Simulation summary

* bare TiN(100), surface Ti atom (bonded to 5 N, and to F of the adsorbate; 0.1 Å below the adsorbate-free surface's top heavy atom; one of 2 alike) beside intact adsorbed BF3, coverage 0.86 per nm²: r2SCAN+rVV10 shortest Ti–N bond length 2.02 Å, max. Ti-N bond distance 2.23 Å, surface–adsorbate Ti–F bond length 2.17 Å